Within r²SCAN ΔSCF on r²SCAN+rVV10 geometries, a Ti atom (in Cl3Ti; bonded to 3 Cl, and to N and Ti of the surface) of the adsorbed product of the step TiCl4 → TiCl3* + Cl* on pristine TiN (100) facet (adsorbate coverage of 0.86 per nm²) (remark: not checked against measurements; not fully relaxed in its magnetic state; the product may have lower forms; may include a change of magnetic state; less sure for a transition metal in a compound) is found to have an E$_B$(Ti 2p3/2) + Φ(adsorbate-free surface) − E$_B$(Ti 2p3/2 of Ti bonded to 4 Cl in gas-phase TiCl$_4$) of -8.55 eV and a final-state (FS) term of the Ti 2p3/2 CLS (ref. Ti bound to 4 Cl in TiCl$_4$ gas, adsorbate-free surface WF added) of -4.74 eV.
A surface Ti atom (bonded to 6 Si, and to O of the adsorbate; 0.1 Å below the adsorbate-free surface's top heavy atom) beside reacted Mo(CO)6 (split into C6MoO5 (on Si and Ti) and O (on Si and Ti)) on pristine (001) facet of C54-type TiSi$_2$ (adsorbate coverage of 0.64 per nm²) was studied in RPBE ΔSCF on r²SCAN+rVV10 geometries (remark: its lab check passed, but had no case like this; the thin slab distorts; the surface is metastable, as it has a lower form; other products may be lower), where its titanium 2p3/2 core-electron binding energy shift (ΔCEBE) from the same level in the substrate equals 0.41 eV.
Within r²SCAN ΔSCF on r²SCAN+rVV10 geometries, a Ti atom (in C6H18N3Ti; bonded to 3 N, and to 2 Ni of the surface) of the adsorbed product of the step Ti(NMe2)4 → Ti(NMe2)3* + NMe2* on bare Ni(111) (coverage 1.20 per nm²) (remark: not checked against measurements; the product may have lower forms; less sure for a transition metal in a compound) is found to have a core-level Ti 2p3/2 binding-energy shift (relative to Ti bonded to 4 N in gaseous Ti(NMe2)4, after adding the adsorbate-free surface's work function) of -0.90 eV, an initial-state part of the Ti 2p3/2 shift (relative to Ti bonded to 4 N in gaseous Ti(NMe2)4, after adding the adsorbate-free surface's work function) of 2.09 eV and a final-state (screening) part of the Ti 2p3/2 shift (relative to Ti bonded to 4 N in gaseous Ti(NMe2)4, after adding the adsorbate-free surface's work function) of -2.99 eV.
A surface Ti atom (bonded to 4 O, and to 2 N of the adsorbate; 1.4 Å below the adsorbate-free surface's top heavy atom) beside the adsorbed product of the step OH* + N2H4 → NHNH2* + H2O on hydroxyl-covered anatase TiO$_2$(001) with a terminal OH density of 4.7 × 10¹⁴ cm⁻² (adsorbate coverage of 0.78 per nm²) was studied in r²SCAN ΔSCF on r²SCAN+rVV10 geometries (remark: the real surface's full reconstruction is left out; the product may have lower forms; less sure for a transition metal in a compound), where its titanium 2p3/2 core-electron binding energy shift (ΔCEBE) from the same level in the substrate equals -0.69 eV, its initial-state contribution to the Ti 2p3/2 core-level shift relative to the substrate peak equals -0.83 eV and its final-state contribution to the Ti 2p3/2 core-level shift relative to the substrate peak equals 0.14 eV.
Within HSE06 ΔSCF on r²SCAN+rVV10 geometries, a Ti atom (bonded to 4 Cl, and to 2 O of the surface) of intact adsorbed TiCl4 on AlN(10-10), with one OH on each top Al and one H on each top N (coverage 1.08 per nm²) (remark: not checked against measurements; the surface is metastable, as it has a lower form; less sure, as electrons probably drifted into a level that the hole pulls down; less sure for a transition metal in a compound) is found to have a Ti 2p3/2 binding energy shift relative to Ti bonded to 4 Cl in gas-phase TiCl$_4$ of -1.74 eV.
A Ti atom (in C6H18N3Ti; bonded to 3 N, and to 3 Cu of the surface) of the adsorbed product of the step Ti(NMe2)4 → Ti(NMe2)3* + NMe2* on bare Cu(100) (coverage 0.99 per nm²) was studied in PBEsol ΔSCF on r²SCAN+rVV10 geometries (remark: not checked against measurements; the product may have lower forms; less sure for a transition metal in a compound), where its core-level Ti 2p3/2 binding-energy shift (relative to Ti bonded to 4 N in gaseous Ti(NMe2)4, after adding the adsorbate-free surface's work function) equals -0.62 eV.
A Ti atom (in Br3Ti; bonded to 3 Br, and to O and 2 Ru of the surface) of reacted TiBr4 (split into Br3Ti (on O and Ru) and Br (on Ru)) on (2×2)-O_hcp/Ru(0001) at θ_O = 0.25 (adsorbate coverage of 0.99 per nm²) was studied in RPBE ΔSCF on r²SCAN+rVV10 geometries (remark: not checked against measurements; other products may be lower; less sure for a transition metal in a compound), where its E$_B$(Ti 2p3/2) + Φ(adsorbate-free surface) − E$_B$(Ti 2p3/2 of Ti bonded to 4 Br in gas-phase TiBr$_4$) equals -3.67 eV.
Within r²SCAN ΔSCF on r²SCAN+rVV10 geometries, a Ti atom (bonded to 4 N, and to N of the surface) of intact adsorbed Ti(NMe2)4 on pristine GaN (10$\bar{1}$0) facet (adsorbate coverage of 1.01 per nm²) (remark: not checked against measurements; partly dissociated, with a bond stretched by over 18%; less sure, as electrons probably drifted into a level that the hole pulls down; less sure for a transition metal in a compound) is found to have a core-level Ti 2p3/2 binding-energy shift (relative to Ti bonded to 4 N in gaseous Ti(NMe2)4) of 0.97 eV and a final-state (screening) part of the Ti 2p3/2 shift (relative to Ti bonded to 4 N in gaseous Ti(NMe2)4) of -1.43 eV.
Within PBEsol ΔSCF on r²SCAN+rVV10 geometries, a Ti atom (bonded to 4 Br, and to 4 Rh of the surface) of intact adsorbed TiBr4 on bare Rh(111) surface (adsorbate coverage of 1.01 per nm²) (remark: not checked against measurements; partly dissociated, with a bond stretched by over 18%; less sure for a transition metal in a compound) is found to have an E$_B$(Ti 2p3/2) + Φ(adsorbate-free surface) − E$_B$(Ti 2p3/2 of Ti bonded to 4 Br in gas-phase TiBr$_4$) of -3.86 eV.
A Ti atom (in Cl3Ti; bonded to 3 Cl, and to As of the surface) of the adsorbed product of the step TiCl4 → TiCl3* + Cl* on pristine GaAs (110) facet (adsorbate coverage of 0.74 per nm²) was studied in HSE06 ΔSCF on r²SCAN+rVV10 geometries (remark: not checked against measurements; the product may have lower forms; less sure, as electrons probably drifted into a level that the hole pulls down; less sure for a transition metal in a compound), where its Ti 2p3/2 binding energy shift relative to Ti bonded to 4 Cl in gas-phase TiCl$_4$ equals -3.53 eV.
Within PBEsol ΔSCF on r²SCAN+rVV10 geometries, a Ti atom (bonded to 4 O, and to Ir of the surface) of intact adsorbed Ti(OMe)4 on bare Ir(111) (coverage 0.98 per nm²) (remark: not checked against measurements; less sure for a transition metal in a compound) is found to have a core-level Ti 2p3/2 binding-energy shift (relative to Ti bonded to 4 O in gaseous Ti(OMe)4, after adding the adsorbate-free surface's work function) of -1.32 eV.
Within PBEsol ΔSCF on r²SCAN+rVV10 geometries, a Ti atom (in C6H18N3Ti; bonded to 3 N, and to 3 Pt of the surface) of the adsorbed product of the step Ti(NMe2)4 → Ti(NMe2)3* + NMe2* on bare Pt(111) surface (adsorbate coverage of 0.94 per nm²) (remark: not checked against measurements; the program warned about the relaxation's electronic state; the product may have lower forms; less sure for a transition metal in a compound) is found to have a core-level Ti 2p3/2 binding-energy shift (relative to Ti bonded to 4 N in gaseous Ti(NMe2)4, after adding the adsorbate-free surface's work function) of 0.39 eV.